Computed values

| Compound | Space group | Case | Method | Remark | Result |
|---|---|---|---|---|---|
| CCHCHC(C)C adsorbed on Ru(0001) | - | - | RPBE//rev-vdW-DF2 | the same calculation in rev-vdW-DF2 missed its lab check | formation energy ΔEf with respect to gaseous CH4 and H2 8.52 eV |
| reaction MoCl2(CO)2(g) → MoCl(CO)2(g) + Cl(g) | - | - | ωB97M-V//ωB97X-D3(BJ) | not checked against measurements; a ground state's spin is unsure | energy required to break the bond at T = 0 K 3.99 eV |
| amorphous multicomponent oxide with In, Ga and Zn cations in a mole ratio of 5:1:6 | - | Zn atom (bonded to 4 O; 3.46 Å from the defect) at an O vacancy (charge +2; the missing O was bonded to 2 In and 1 Zn; nearest metals Zn at 2.1 Å, In at 2.4 Å, In at 2.4 Å, Zn at 3.0 Å and In at 3.3 Å) | DFT-r2SCAN | not checked against measurements; a learned potential made the glass; includes a lasting rearrangement of the glass; without the cell's charged background, about 0.2 eV higher per unit of positive charge; with the core hole its sign may differ | Zn 1s XPS binding energy shift (initial-state approximation) referenced to the mean of all Zn sites in the defect-free film 0.01 eV; Zn 1s binding energy shift without final-state effects, relative to the same atom in the absence of the defect 0.13 eV |
| reduced-density amorphous InGaZnO4 (ρ = 5.24 g cm⁻³) | - | O atom (bonded to 1 In and 2 Zn; to 2 In and 2 Zn without the defect; 1.67 Å from the defect) at interstitial H (charge -1; as a hydroxyl; nearest metals Ga at 2.5 Å, Zn at 2.5 Å, In at 2.7 Å, Zn at 3.0 Å and In at 3.1 Å) | DFT-r2SCAN | such values missed their lab check; a learned potential made the glass; it may ionize in a larger cell; metals trap two of the electrons, and in HSE06 such forms are almost never as stable as charge +1; includes a lasting rearrangement of the glass | ¹⁷O quadrupole coupling C_Q (eQV_zz/h) 2.52 MHz; quadrupolar asymmetry parameter ηQ 0.37 |
| gas-phase dissociative ionization e⁻ + AlMe3(py) → AlMe3 + pyridine⁺ + 2 e⁻ | - | py: pyridine | B2GP-PLYP-D3(BJ)//ωB97X-D3(BJ) | not checked against measurements | reaction threshold energy from thermochemistry at 0 K 10.26 eV |
| splitting of chemisorbed SiH3Br into adsorbed SiH2Br and a hydrogen adatom on Si-terminated TaSi2(10-12) | - | - | RPBE//rev-vdW-DF2 | it probably has a faster way to split; the reactant is unbound in this method, so this means little | Ea from the adsorbed reactant 0.85 eV |
| silicon carbodiimide nitride (Si2CN4) | No. 41 | point defect Na_i | DFT-HSE06 | a lower state may be missing; the carriers may be the host's own; a further charge may be stable; this method missed its lab check | only stable charge state 1 e |
| transition state for the gas-phase abstraction reaction Ga(C2H5)3 + H → Ga(C2H4)(C2H5)2 + H2 | - | reaction path with 2S+1 = 2 | ωB97X-D3(BJ) | - | imaginary frequency magnitude 803 cm⁻¹; d(Ga–H) of the additional bond between the reactants 2.08 Å; Mayer bond order for the additional inter-reactant Ga-H bond 0.27; Hirshfeld partial charge summed over the first reactant's atoms 0.01 e; spin density summed over the first reactant's atoms 0.68 |
| S at the Σ19 (116)[1-10] symmetric tilt grain boundary in bcc Mo | - | interstitial, 1.63 solute atoms per nm² | DFT-r2SCAN | - | shortest sulfur-molybdenum distance 2.40 Å; net Bader charge of the S solute atom -1.15 e; expansion normal to the boundary relative to the clean boundary 0.13 Å |
| gallium mononitride (GaN) | - | point defect Ni_i, charge +2, spin 1, about C3v symmetry, nucleus: Ga with 4 N at 1.93 to 2.01 Å, 3.93 Å from the atom with the most spin, mean of 3 alike | r²SCAN on HSE06 geometries | the isotropic part lacks core polarization; in a test radical the isotropic part was over 25% off the all-electron value | Fermi contact term for ⁶⁹Ga 7.47 MHz; Ga-69 dipolar hyperfine constant A_dip (A∥ = A_iso + 2A_dip) 1.78 MHz |
| AlMe3 adsorbed on a free monolayer of MoSe2 | - | molecular adsorption, coverage 0.66 nm⁻² | r²SCAN+rVV10 | - | net Bader charge of the adsorbate -0.01 e; vacuum level shift ΔE_vac due to adsorption 0.22 eV |
| elemental silicon (Si) | - | point defect Mn_Si, charge state 0, 3 unpaired spins | PBEsol (partly with r²SCAN force constants) + T-matrix | not checked against measurements; leaves out scattering by the defect's spin or reorientation; rough, as its electronic state depends on the k-points; rough, as an atom is too loosely held to be harmonic | frequency of resonant phonon scattering 0.84 THz |
| SiFI* ⟶ SiF* + I* at the Si-terminated (011) facet of IrSi (lattice constants b < a < c) | - | - | harmonic transition-state theory on r²SCAN+rVV10//rev-vdW-DF2 | the same calculation in rev-vdW-DF2 missed its lab check on barriers; the saddle has no imaginary mode on a rigid slab | log10 k_fwd (s⁻¹) at 200 °C 6.8; log10 k_fwd (s⁻¹) at 300 °C 7.7; log10 k_fwd (s⁻¹) at 400 °C 8.4; log10 of the backward rate constant in site⁻¹ s⁻¹ at 300 °C and unit coverages 8.6 |
| extra Rh atom in amorphous fluorosilicate glass (SiOF) with 7% F | - | EF = E_CBM − Eg/2 | PBEsol on r²SCAN geometries | not checked against measurements; the glass is a bond-switching model | q of the most stable charge state 0.00 e |
| α-phase AlF3(11-20) | - | reaction AlCl* + 2 F* → Al vacancy + AlF2Cl(g) at a top Al atom (originally bonded to 5 F), periodic surface cell, 1.39 nm² in area | r²SCAN+rVV10 | not checked against measurements | energy change on desorption of the etch product 4.22 eV |
| silanol-terminated SiO2 (α-cristobalite, (101) face) with 4.9 single ≡Si–OH sites per nm² | - | C atom (in C4H13HfN2O; bonded to 3 H and N; C-N 1.47 Å; one of 3 alike) of the adsorbed product of the step O-Hf(C5H5)(NMe2)2* + H2O → O-Hf(NMe2)2(OH)* + CpH (earlier: HfCp(NMe2)3 binds at O-H and loses NMe2 as HNMe2), adsorbed at an areal density of 0.61/nm² | PBEsol ΔSCF on r²SCAN+rVV10 geometries | not checked against measurements; the product may have lower forms | C 1s core-level shift (CLS) from the C site with 3 H and one N as bonded neighbors in gas-phase Hf(C5H5)(NMe2)3 0.23 eV |
| HfCl4 on the bare p(2×2)-reconstructed Ge(100) surface with buckled dimers | - | molecular adsorption, coverage 0.78 nm⁻² | RPA+rSE@PBEsol//r²SCAN+rVV10 | not checked against measurements | energy of adsorption, negative when adsorption is favorable -1.29 eV |
| the aqueous reaction HF + SiCl(OH)2(NHSiH3) → SiH3(NH2) + SiFCl(OH)2 | - | undissociated molecules at 1 mol/L in pure water, no explicit solvent | ωB97M-V/C-PCM//B3LYP-D4 | checked against only a few measurements | ΔrG(25 °C) -62.5 kJ mol⁻¹ |
| hydrogen interstitial (H_i) in a-In-Ga-Zn-O with In:Ga:Zn = 1:2:1 | - | mean of the values at the individual sites | HISS + transition-state theory with r²SCAN prefactors | a learned potential made the glass; not checked against measurements; only 14 of 32 sites gave a value; in r2SCAN it would probably ionise first at some sites; a larger cell would probably lower r2SCAN's barrier at some sites | log10 of the rate in Hz at 100 °C for the lowest-barrier hop that takes H off a metal and into a hydroxyl, charge -1 -4.2; log10 of the rate in Hz at 250 °C for the lowest-barrier hop that takes H off a metal and into a hydroxyl, charge -1 0.7; log10 of the rate in Hz at 400 °C for the lowest-barrier hop that takes H off a metal and into a hydroxyl, charge -1 3.5 |
| H2PO4⁻-assisted hydrolysis of the Si–N bond in SiF3-N(SiH3)2 (a silicon nitride cluster model) in aqueous solution | - | associative attack at 1 molar etchant, with 3 more water molecules included explicitly | PBE0-D3(BJ)/SMD//B3LYP-D4 | this method missed its lab check | Gibbs energy ΔG at 25 °C of the third intermediate (an adduct) referenced to infinitely separated reactants -10.0 kJ mol⁻¹; Gibbs free energy change at 25 °C from the separated reactants to transition state 4 (H-transfer step) 17.0 kJ mol⁻¹; Gibbs free energy change from the separated reactants to the fourth intermediate (an adduct) at 25 °C 9.3 kJ mol⁻¹; Gibbs free energy of the product complex relative to the separated reactants at 25 °C -28.5 kJ mol⁻¹ |
| bare (111) face of copper | - | reaction Hf(NEtMe)4 → Hf(NEtMe)3* + NEtMe* (Hf(NEtMe)4 = tetrakis(ethylmethylamido)hafnium) at a full inhibitor layer of butylphosphonic acid (bound by BuPO3H2 → PC4H10O3* + ½ H2; 5.4 per nm²), less one molecule per cell,, surface cell area 1.48 nm², p = 10 Pa | transition-state theory on optB88-vdW//r²SCAN+rVV10 | not checked against measurements; a surface atom is drawn up, over an unknown barrier; from a constrained structure, not a true saddle; the inhibitors move aside, over an unknown barrier; the reference layer relaxed to a lower form; with estimated vibrations | log10 of the first-order rate constant for reaction of the adsorbed species, in s⁻¹, at 250 °C -21.5 |
| V_O + 2 H near the a-HfO2/a-In2O3 interface | - | in the amorphous HfO2, 0.0 Å away from interface 1 | DFT-r2SCAN | one site in one model; a lower structure may be missing; not checked against measurements | energy required to remove 2 H as free atoms, with the charge staying at +2 5.47 eV |
| CO-covered Si/Ti-terminated C54-TiSi2(131) (a < b < c setting) | - | slab area 1.11 × 10⁻¹⁴ cm² per cell | optB88-vdW//rev-vdW-DF2 | not checked against measurements; lies above a mixture of thinner and denser layers in rev-vdW-DF2 | E_ads per adsorbate at 11.8 nm⁻² (average, negative = bound) -1.01 eV |
| rock-salt MgO with 2 Be for Mg in 16 formula units | - | one quasi-random cell, (111) film at +2% biaxial strain, space group P1, pseudocubic axes a ≤ b ≤ c, single domain at 0 K and fixed strain | r²SCAN+rVV10 with PBEsol's Born charges and ε∞ | this method missed its lab check; r2SCAN+rVV10 misses the rise in permittivity seen in real (Be,Mg)O films | lowest principal static k-value 9.77; intermediate principal static relative permittivity 10.2; static dielectric constant κ along the highest-permittivity principal axis 11.0 |